1. the gas-phase ion-pair formation e⁻ + CrOCl4 → CrOCl3⁺ + Cl⁻ + e⁻: B2GP-PLYP-D3(BJ)//ωB97X-D3(BJ) (remark: not checked against measurements; the double hybrid and the other functionals disagree) thermodynamic threshold (T = 0 K) 5.19 eV